Computed values

| Compound | Space group | Case | Functional | Lattice constant a [Å] | Length of lattice vector c [Å] | Density [g cm⁻³] | Nearest-neighbor distance averaged over all atoms [Å] | min. Al–1NN distance [Å] | Maximum first-shell bond length around aluminum [Å] |
|---|---|---|---|---|---|---|---|---|---|
| ZrPtAl | P-62m | under uniaxial strain of -1% in the [1-100] direction | DFT (r2SCAN) | 6.771 | 3.995 | 9.802 | 2.671 | 2.596 | 3.171 |